Calculated properties

According to LDA, V_{Si}× (8-fold site) in C49 titanium disilicide (supercell size: 30 atoms, chemical potential limit: Ti-rich) (remark: doubtful: it includes the strain energy of another functional's geometry) has an energy of formation of 0.72 eV.
According to PBEsol, AsGa5NSb3 (space group Cm, no. 8) has a density of electronic states g(E) within roughly 0.4 eV on either side of the Fermi level of 0.114 states/eV per atom.
At the r2SCAN level, Ba2H2Te (space group I4/mmm, no. 139) shows a computed E_gap of 2.03 eV.
According to AM05, a (101) film of Fe4CoSi (about 11 Å thick (on the ordered crystal's own axes), with Mn for the outermost Fe) has a density of electronic states g(E) within roughly 0.2 eV on either side of the Fermi level of 0.840 states/eV per atom, a spin polarization near the Fermi level of -6.15 % and a maximum atom-resolved spin moment of 3.894 Bohr magnetons.
At the AM05 level, Cu_{i}× in Br2ClHK4 (space group P2/m, no. 10) (32 atoms per supercell) shows a net μ_spin per cell of 1 Bohr magnetons and a maximum atom-resolved spin moment of 0.540 Bohr magnetons.
At the r2SCAN level, Mg_{Zn} (site 1 of 2) in Ag6SnZn6 (space group C2/m, no. 12) (1 in every 12 substituted) shows an energy of substitution of -0.09 eV.
At the LDA level, Bi3SSc6Te2 (space group C2/m, no. 12) (remark: doubtful: it includes the strain energy of another functional's geometry) shows an E_form of -1.15 eV/atom.
At the HSE06 level, Ni_{In} in cubic indium nitride (3.7% Ni doping) shows a computed maximum gap around the Fermi energy of 0.591 eV, a computed electronic gap between occupied and empty levels of 0.591 eV, a net μ_spin per cell of 3 Bohr magnetons and a maximum atom-resolved spin moment of 1.918 Bohr magnetons. Experimentally, undoped InN (zincblende, F-43m) has a band gap of 0.61 eV (direct).
At the SG4 level, a (100)-oriented Cu2GaY2 surface (space group Cmmm, no. 65) (8.1-Å-thick slab) (remark: doubtful: it includes the strain energy of another functional's geometry) shows a surface energy of 1.45 J/m².
According to HSE06, Y_{La}× in Ga3La2Pt4Y (space group C222, no. 21) (30 atoms per supercell) has a density of electronic states g(E) within roughly 0.4 eV on either side of the Fermi level of 0.482 states/eV per atom.
According to MACE-MPA-0 (machine-learned potential), AlIn2N6Sc3 (space group Amm2, no. 38) has an E_form of -1.01 eV/atom.
According to HSE06, V_{Zn}× (site 2 of 5) in GaLa2Zn7 (space group P-4m2, no. 115) (30 atoms per supercell) has a density of electronic states g(E) within roughly 0.4 eV on either side of the Fermi level of 0.475 states/eV per atom.
According to r²SCAN+SOC, AlSiY (space group P-62m, no. 189) has a density of electronic states g(E) within roughly 0.2 eV on either side of the Fermi level of 0.297 states/eV per atom.
At the PBEsol level, AlNaSe2 (space group I-42d, no. 122) shows an E_form of -1.00 eV/atom.
At the rev-vdW-DF2 level, S_{P} in AsCdPSn (space group P1, no. 1) (1 in every 10 substituted) shows a computed electronic gap between occupied and empty levels of 0.000 eV.
According to r²SCAN+rVV10, Ge_{Al} in AlCoIrPt (space group P4mm, no. 99) (25% Ge doping) has a density of electronic states g(E) within roughly 0.4 eV on either side of the Fermi level of 0.460 states/eV per atom, a spin polarization near the Fermi level of -41.04 %, a net μ_spin per cell of 10.25 Bohr magnetons and a maximum atom-resolved spin moment of 2.218 Bohr magnetons.
At the r²SCAN+SOC level, a neutral N interstitial in Zr7C3N4 (space group C2/m) (42-atom cell) shows a density of electronic states g(E) within roughly 0.4 eV on either side of the Fermi level of 0.248 states/eV per atom.
At the WC level, As_{Se}× in AsSc2Se (space group P4/mmm, no. 123) (32-atom cell, μi = μi(pure element)) (remark: doubtful: it includes the strain energy of another functional's geometry) shows an energy of formation of 0.50 eV.
At the MS-PBEl level, TiVS4 (space group I41md) shows a density of electronic states g(E) within roughly 0.4 eV on either side of the Fermi level of 0.594 states/eV per atom.
According to SevenNet-l3i5 (machine-learned potential), As16Li18Se2Th9 (space group R3m, no. 160) (pair in the far arrangement) has an energy change ΔE on forming the pair from isolated defects of 0.067 eV.
According to SOGGA, AlAsIn2N2 (space group Imm2, no. 44) has a density of electronic states g(E) within roughly 0.2 eV on either side of the Fermi level of 0.043 states/eV per atom.
At the N12 level, the (100) surface of CuAl11 (space group C2/m) (14.5 Å film) shows a density of electronic states g(E) within roughly 0.2 eV on either side of the Fermi level of 0.439 states/eV per atom.
At the PET-OMat-S (machine-learned potential) level, V_{Sc}× (3-fold site) in GeN2Sc3 (space group P63/mmc, no. 194) (36-atom cell, μi = μi(pure element)) shows an energy of formation of 3.70 eV.
At the MACE-MPA-0 (machine-learned potential) level, SrHN (space group Cmcm) shows an average volume per atom of 15.3 Å³ per atom.
According to r2SCAN, AgBaInMg2 (space group I4mm, no. 107) has a density of electronic states g(E) within roughly 0.4 eV on either side of the Fermi level of 0.690 states/eV per atom.
At the PBEsol level, a (100) film of MgAg2Cu (about 10 Å thick ({110} on the underlying tetragonal axes), with Cd for the outermost Ag) shows an average nearest-neighbor distance of 2.718 Å, a z_max − z_min of the atomic positions of 8.349 Å and a nearest-neighbor distance between a substituted site and the rest of the film of 2.673 Å.
At the PBEsol level, a (010)-oriented Pb5STe4 surface (space group C2/m, no. 12) (4.5-Å-thick slab) shows an ionization potential of 4.55 eV.
According to HISS, GeInS3 (space group C2/m, no. 12) has a computed E_gap of 1.79 eV.
According to PBEsol, a (101) thin film of Ru2Ta3W (~9 Å thick ({310} of the parent cubic lattice), outermost Ru replaced by Pt) has an E_vac − EF of 4.70 eV.
According to PBEsol, VB (space group Pnma) has a density of electronic states g(E) within roughly 0.4 eV on either side of the Fermi level of 0.299 states/eV per atom, a GH of 249.1 GPa, a polycrystalline Young's modulus (Hill) of 580.5 GPa, a Poisson's ratio (Voigt–Reuss–Hill average) of 0.165, a polycrystalline longitudinal elastic wave velocity vl of 10.37 km/s and a polycrystalline transverse sound velocity of 6.568 km/s.
At the MACE-MPA-0 (machine-learned potential) level, NiPdSn2 (space group P-3m1, no. 164) shows a GH of 35.11 GPa, a polycrystalline Young's modulus (Hill) of 93.55 GPa, an elastic stiffness c11 of 125.2 GPa, an elastic stiffness c12 of 83.37 GPa, an elastic stiffness c13 of 66.80 GPa and an elastic stiffness c33 of 152.8 GPa.
According to PET-OMat-S (machine-learned potential), Na_{Al} in aluminum nitride (space group F-43m, no. 216) (1 in every 27 substituted) has an energy of substitution of 6.79 eV.